Task: estimate the HSE06 ΔSCF on r2SCAN geometries result for an In atom (with a share of the trapped electrons; neighbours O at 2.10, 2.13 and 2.59 Å; nearest metal In at 2.88 Å; 2.77 Å from the defect) at interstitial H (charge -1; as a hydroxyl; nearest metals Ga at 2.6 Å, In at 2.7 Å, In at 2.8 Å, In at 2.9 Å and Zn at 2.9 Å) in amorphous InGaZnO_x (In/Ga/Zn molar ratio 1/4/1) (remark: not checked against measurements; a learned potential made the glass; metals trap two of the electrons, and in HSE06 such forms are almost never as stable as charge +1; includes a lasting rearrangement of the glass; without the cell's charged background, about 0.2 eV higher per unit of positive charge).
Answer: In 3d chemical shift in binding energy, referenced to the average of all In sites in the defect-free film -0.33 eV

Task: estimate the LAK ΔSCF on r2SCAN geometries result for an In atom (neighbours O at 2.05, 2.13, 2.16, 2.17 and 2.31 Å; nearest metal Ga at 3.10 Å; 2.26 Å from the defect) at an O vacancy (charge +2; the missing O was bonded to 2 In and 2 Ga; nearest metals In at 2.3 Å, Ga at 2.5 Å, In at 2.6 Å, Ga at 3.0 Å and Ga at 3.3 Å) in reduced-density amorphous InGaZnO4 (ρ = 5.53 g cm⁻³) (remark: not checked against measurements; a learned potential made the glass; without the cell's charged background, about 0.2 eV higher per unit of positive charge).
Answer: In 3d chemical shift in binding energy, referenced to the average of all In sites in the defect-free film 0.53 eV

Task: estimate the r2SCAN ΔSCF result for the nearest metal to an H on metal at interstitial H (charge -1) in amorphous InGaZnO_x (In/Ga/Zn molar ratio 3/1/2) (remark: not checked against measurements; a learned potential made the glass; without the cell's charged background, about 0.2 eV higher per unit of positive charge; some sites include a lasting rearrangement of the glass; most sites probably have a lower form).
Answer: avg. ΔBE(In 3d) (8 In sites, vs. mean In BE of the defect-free film) -0.08 eV, ΔEB(In 3d) relative to the In average in the defect-free film (minimum of 8 In sites) -0.45 eV, highest indium 3d binding-energy shift among the 8 sites occupied by indium, with that element's mean in the defect-free film taken as zero 0.19 eV, chemical shift of the In 3d binding energy with respect to its average in the defect-free film, averaged over the 3 In atoms bound to 4 O and 1 H 0.05 eV and chemical shift of the In 3d binding energy with respect to its average in the defect-free film, averaged over the 5 In atoms bound to 5 O and 1 H -0.16 eV

Task: estimate the r2SCAN ΔSCF result for an In atom (with a share of the trapped electrons; neighbours O at 2.12, 2.23, 2.25 and 2.28 Å; H at 2.03 Å; nearest metal Ga at 2.76 Å; 1.98 Å from the defect) at an O vacancy holding one H (charge -1; as H on metal; the missing O was bonded to 3 In and 1 Ga; nearest metals Ga at 1.4 Å, In at 2.0 Å, In at 2.5 Å, In at 3.6 Å and Ga at 3.9 Å) in amorphous InGaZnO_x (In/Ga/Zn molar ratio 3/1/1) (remark: not checked against measurements; a learned potential made the glass; metals trap two of the electrons, and in HSE06 such forms are almost never as stable as charge +1; without the cell's charged background, about 0.2 eV higher per unit of positive charge).
Answer: In 3d chemical shift in binding energy, referenced to the average of all In sites in the defect-free film -0.20 eV

Q: What does LAK ΔSCF on r2SCAN geometries give for a metal with a share of the trapped electrons at an O vacancy holding one H (charge -1; with two electrons trapped on metals) in amorphous ternary oxide containing indium and zinc in a mole ratio of 1 to 3 (remark: not checked against measurements; a learned potential made the glass; without the cell's charged background, about 0.2 eV higher per unit of positive charge; most sites may ionize in a larger cell; some sites include a lasting rearrangement of the glass; most sites are probably less stable than at charge +1)?
A: The avg. ΔBE(In 3d) (5 In sites, vs. mean In BE of the defect-free film) is -0.42 eV, the ΔEB(In 3d) relative to the In average in the defect-free film (minimum of 5 In sites) is -0.71 eV, the highest indium 3d binding-energy shift among the 5 sites occupied by indium, with that element's mean in the defect-free film taken as zero is -0.13 eV, the avg. ΔBE(Zn 2p) (10 Zn sites, vs. mean Zn BE of the defect-free film) is 0.05 eV, the ΔEB(Zn 2p) relative to the Zn average in the defect-free film (minimum of 10 Zn sites) is -0.37 eV and the highest zinc 2p binding-energy shift among the 10 sites occupied by zinc, with that element's mean in the defect-free film taken as zero is 0.48 eV.

Q: What does LAK ΔSCF on r2SCAN geometries give for an In atom (neighbours O at 2.15, 2.15, 2.17, 2.18 and 2.18 Å; nearest metal Zn at 2.90 Å) in amorphous InGaZnO_x (In/Ga/Zn molar ratio 1/2/1) (pristine structure from quench run 4) (remark: not checked against measurements; a learned potential made the glass)?
A: The In 3d chemical shift in binding energy, referenced to the average of all In sites in the defect-free film is 0.62 eV.

Q: What does HSE06 ΔSCF on r2SCAN geometries give for an In atom (neighbours O at 2.03, 2.04, 2.07 and 2.08 Å; nearest metal Ga at 3.01 Å; 2.4 Å from the defect) at an O vacancy (charge +2; the missing O was bonded to 2 In and 1 Zn; nearest metals In at 2.3 Å, In at 2.4 Å, Zn at 2.8 Å, In at 2.8 Å and In at 3.1 Å) in amorphous In-Ga-Zn oxide (In:Ga:Zn = 2:1:2) (remark: not checked against measurements; a learned potential made the glass; without the cell's charged background, about 0.2 eV higher per unit of positive charge)?
A: The In 3d chemical shift in binding energy, referenced to the average of all In sites in the defect-free film is 0.42 eV.

Q: What does HSE06 ΔSCF on r2SCAN geometries give for an In atom (neighbours O at 2.06, 2.08, 2.17, 2.20 and 2.23 Å; nearest metal Zn at 2.90 Å) in amorphous ternary oxide containing indium and zinc in a mole ratio of 1 to 2 (pristine structure from quench run 2) (remark: not checked against measurements; a learned potential made the glass)?
A: The In 3d chemical shift in binding energy, referenced to the average of all In sites in the defect-free film is 0.23 eV.

Task: estimate the HSE06 ΔSCF on r2SCAN geometries result for O replacing As (O_As) in CuAu-I ordered InGaAs2 [P-4m2] (In and Ga in alternate (001) planes (the real alloy is mostly random), charge +1, atom: In with 1 O at 2.22 Å and 3 As at 2.62 to 2.68 Å, 2.2 Å from the defect) (remark: such values missed their lab check, which had only other elements; one k-point can split like atoms by about 0.3 eV).
Answer: binding-energy shift of the In 3d photoemission peak from its position in the defect-free material 0.56 eV

Q: What does LAK ΔSCF on r2SCAN geometries give for an In atom (with a share of the trapped electrons; neighbours O at 2.07, 2.21, 2.21, 2.38 and 2.42 Å; nearest metal Ga at 2.86 Å; 1.81 Å from the defect) at an O vacancy holding one H (charge -1; as H on metal; the missing O was bonded to 4 In; nearest metals Ga at 1.7 Å, In at 1.7 Å, In at 1.8 Å, In at 3.2 Å and Zn at 3.6 Å) in amorphous In-Ga-Zn oxide (In:Ga:Zn = 4:1:1) (remark: not checked against measurements; a learned potential made the glass; it may ionize in a larger cell; metals trap two of the electrons, and in HSE06 such forms are almost never as stable as charge +1; without the cell's charged background, about 0.2 eV higher per unit of positive charge)?
A: The In 3d chemical shift in binding energy, referenced to the average of all In sites in the defect-free film is -0.14 eV.

Task: estimate the r2SCAN ΔSCF result for the nearest metal to an H on metal at interstitial H (charge -1) in amorphous InGaZnO_x (In/Ga/Zn molar ratio 2/2/1) (remark: not checked against measurements; a learned potential made the glass; without the cell's charged background, about 0.2 eV higher per unit of positive charge; some sites aren't minima in HSE06; some sites include a lasting rearrangement of the glass; most sites probably have a lower form).
Answer: avg. ΔBE(In 3d) (15 In sites, vs. mean In BE of the defect-free film) -0.17 eV, ΔEB(In 3d) relative to the In average in the defect-free film (minimum of 15 In sites) -0.62 eV, highest indium 3d binding-energy shift among the 15 sites occupied by indium, with that element's mean in the defect-free film taken as zero 0.42 eV, chemical shift of the In 3d binding energy with respect to its average in the defect-free film, averaged over the 5 In atoms bound to 4 O and 1 H -0.25 eV and chemical shift of the In 3d binding energy with respect to its average in the defect-free film, averaged over the 8 In atoms bound to 5 O and 1 H -0.15 eV

Q: What does HSE06 ΔSCF on r2SCAN geometries give for C replacing O (C_O) in c-In2O3 (charge +2, atom: In with 4 O at 2.05 to 2.21 Å and 1 C at 2.21 Å, 2.2 Å from the defect) (remark: such values missed their lab check, which had only other elements)?
A: The In 3d binding energy shift with respect to the corresponding site in the pristine bulk is 0.87 eV and the In 3d core-level binding energy shift relative to the average over In sites in the perfect crystal is 0.83 eV.

Q: What does r2SCAN ΔSCF give for an In atom (with a share of the trapped electrons; neighbours O at 2.07, 2.17, 2.21 and 2.23 Å; nearest metal Zn at 3.04 Å; 1.83 Å from the defect) at an O vacancy holding one H (charge -1; as H on metal; the missing O was bonded to 1 Ga and 2 Zn; nearest metals In at 1.6 Å, In at 1.8 Å, Zn at 1.9 Å, Zn at 3.5 Å and In at 3.6 Å) in amorphous InGaZnO_x (In/Ga/Zn molar ratio 5/1/3) (remark: not checked against measurements; a learned potential made the glass; it may ionize in a larger cell; metals trap two of the electrons, and in HSE06 such forms are almost never as stable as charge +1; without the cell's charged background, about 0.2 eV higher per unit of positive charge)?
A: The In 3d chemical shift in binding energy, referenced to the average of all In sites in the defect-free film is -0.55 eV.

Task: estimate the r2SCAN ΔSCF result for an In atom (neighbours O at 2.14, 2.19, 2.19, 2.21 and 2.28 Å; H at 1.82 Å; nearest metal Ga at 3.12 Å; 1.82 Å from the defect) at interstitial H (charge -1; as H on metal; nearest metals In at 1.8 Å, In at 2.1 Å, In at 2.9 Å, In at 2.9 Å and In at 3.2 Å) in amorphous InGaZnO_x (In/Ga/Zn molar ratio 10/1/1) (remark: not checked against measurements; a learned potential made the glass; usually not the lowest form at this charge; without the cell's charged background, about 0.2 eV higher per unit of positive charge).
Answer: In 3d chemical shift in binding energy, referenced to the average of all In sites in the defect-free film -0.17 eV

Task: estimate the HSE06 ΔSCF on r2SCAN geometries result for P on the In site (P_In) in zinc-blende InP (charge +2, atom: In with 4 P at 2.54 to 2.68 Å, 4.1 Å from the defect) (remark: such values missed their lab check, which had only other elements; one k-point can split like atoms by about 0.3 eV).
Answer: binding-energy shift of the In 3d photoemission peak from its position in the defect-free material 0.59 eV

Q: What does r2SCAN ΔSCF on HSE06 geometries give for an In atom (bonded to 4 O at 2.02 to 2.06 Å; 3.6 Å from the defect's centre; 2.7 Å into the amorphous In2O3 from the interface) at an O vacancy with added 2 H (charge +4; 0.3 Å into the amorphous In2O3 from the interface) in a stack of a-HfO2/a-In2O3 stack (remark: atoms' shifts narrowly missed their lab check; one small model of the interface; includes a wider rearrangement of the stack; atoms move off their sites; the passivant doesn't stay bonded at the defect)?
A: The In 3d binding energy shift with respect to the same atom without the defect is 0.65 eV.